Simulation summary

Within DFT-r2SCAN, an O atom (bonded to 2 Ga and 1 Zn; 3.34 Å from the defect) at interstitial H (charge -1; as a hydroxyl; nearest metals Ga at 2.3 Å, Ga at 2.4 Å, Ga at 2.6 Å, Zn at 2.7 Å and Ga at 3.1 Å) in amorphous GaZnO_x (Ga/Zn = 5/1) (remark: not checked against measurements; a learned potential made the glass; metals trap two of the electrons; without the cell's charged background, about 0.2 eV higher per unit of positive charge; with the core hole its sign may differ) is found to have an initial-state O 1s binding energy relative to the average for oxygen in the defect-free film of -0.02 eV and an initial-state chemical shift of the O 1s XPS binding energy from the same atom's defect-free value of 0.12 eV.